First-principles data

orthorhombic SrLa5In6 (space group Immm, #71) by N12 => density of states within about 0.4 eV of the Fermi energy 0.877 states/eV per atom